Task: estimate the PBEsol result for the (100) surface of Cl5 Cs2 Mo1 O1 (No. 107) (14.3 Å thick film).
Answer: ionization potential 5.29 eV

Q: What does PBEsol give for TiCoNi2Si2 (P21/m)?
A: The compression modulus is 208 GPa.

Q: What does r²SCAN+D3(BJ)-ATM give for neutral Li in an interstitial position in La1 O6 Y3 (No. 146) (30-atom supercell, elemental reference states)?
A: The defect formation enthalpy ΔHf is 1.55 eV.

Q: What does PBEsol give for W3RuIr2 (P4/mmm)?
A: The E_f is -0.18 eV/atom.

Q: What does r²SCAN give for substitutional Pb on the In site in In2 Mg5 Zn1 (No. 12) (substitution level 1/8)?
A: The a-axis length is 6.277 angstrom, the length of lattice vector b is 6.285 angstrom, the lattice parameter c is 9.298 angstrom, the average distance from the impurity site to the 12 nearest atoms is 3.208 angstrom and the ΔV_atom/V_atom is 0.961 %.

Task: estimate the AM05 result for a neutral Ta antisite on the Mo site in Mo1 Ta3 (No. 2) (32-atom host supercell, Ta-rich regime) (remark: doubtful: it includes the strain energy of another functional's geometry).
Answer: defect formation enthalpy ΔHf -0.08 eV

Q: What does HISS give for substitutional W on the Mo site in Mo1 S3 Ta1 Te1 (No. 10) (substitution level 1/4)?
A: The average DOS within approximately ±0.4 eV of the Fermi level is 0.314 states/eV per atom.

Task: estimate the PBEsol result for Hg2 In3 Li3 S7 Se1 (No. 1).
Answer: hole effective mass (harmonic mean over directions) 0.460 m₀, modulus of rigidity (Hill average) 15.45 GPa, VRH Young's modulus 41.36 GPa, highest Γ-point phonon frequency of the simulation cell 378.7 1/cm, mixing energy relative to Li3Hg2In3Se8 and Li3Hg2In3S8 in the P-4 structure 4.164 meV atom⁻¹ and Poisson's ratio (Voigt–Reuss–Hill average) 0.339

Task: estimate the PBEsol result for a neutral Cs interstitial in Cs1 Cu1 Se1 (No. 63) (36-atom supercell, elemental reference states).
Answer: defect formation enthalpy ΔHf 0.80 eV

Q: What does HSE06 give for neutral O in an interstitial position in K2NiF4-type potassium tetrafluorozincate (35-atom supercell, elemental reference states) (remark: doubtful: it includes the strain energy of another functional's geometry)?
A: The defect formation enthalpy ΔHf is 2.65 eV.

Task: estimate the PBEsol result for a neutral Rh antisite on the Cu site (next to 10 Cu and 2 Rh) in Cu7 Rh1 (No. 225) (32-atom supercell).
Answer: average DOS within approximately ±0.4 eV of the Fermi level 0.509 states/eV per atom

Task: estimate the PET-OMat-S (machine-learned potential) result for substitutional Al on the Mg site in Mg1 Pd1 Pt6 (No. 225) (substitution level 1/4).
Answer: substitution energy -0.22 eV